Calculated properties

ordered Ta₀.₀₆₂₅Nb₀.₉₃₇₅ [No. 65], point defect V(Nb)× (site 5 of 7), 32-site supercell, μ_Nb at the Nb-rich limit by vdW-DF3-opt2 (remark: doubtful: it includes the strain energy of another functional's geometry) -> E_f 3.11 eV
CaPb₇Se₈ [No. 123], long dopant–dopant distance by DFT (r2SCAN) -> theoretical maximum bandgap in the neighbourhood of the Fermi energy 0.690 eV, theoretical energy separation between the highest filled and lowest empty states 0.690 eV
La₃MnGaSe₇ [No. 173], point defect P(Se) (site 2 of 3), site fraction 1/28 by DFT (PBEsol) (remark: not the ground state) -> theoretical energy separation between the highest filled and lowest empty states 0.000 eV
HfZrAg (100) surface [No. 107], film 6.4 angstroms in thickness by hybrid DFT (HSE06) -> workfunction 3.33 eV
HfRuGe [No. 9] by hybrid DFT (HSE06) -> density of states within about 0.4 eV of the Fermi energy 0.251 states/eV per atom
Mn₂CoNi [No. 12] by DFT (LDA) -> theoretical band gap 0.00 eV
ordered Mg₀.₁₂₅Cd₀.₅Zn₀.₃₇₅S [No. 156] by DFT (r2SCAN) -> unit-cell edge length a 3.997 angstrom, c lattice constant 26.39 angstrom
Ti4CuZn [P4/mmm], (110) surface, 4.1 Å film by MACE-MPA-0 (machine-learned potential) -> surface energy γ 1.59 J m-2
Sr2FeMoO6 [I4/m], Nb substituting for Mo, 1 in 4 by r²SCAN+rVV10 (remark: doubtful: it includes the strain energy of another functional's geometry) -> ΔE_sub -2.69 eV
HfTa₄Si₃ (101) surface [No. 140], film 11.3 angstroms in thickness by hybrid DFT (HSE06) (remark: doubtful: it includes the strain energy of another functional's geometry) -> surface energy γ 2.07 J m-2
ZrSb [No. 63], point defect V(Sb)× (9-fold site), 36-site supercell, μ_Sb at the Sb-rich limit by DFT (LDA) (remark: doubtful: it includes the strain energy of another functional's geometry) -> E_f 3.31 eV
Ta₅Si₃ [No. 69], point defect Cd(Ta) (4-fold site), site fraction 1/20 by DFT (PBEsol) -> ΔE_sub 3.08 eV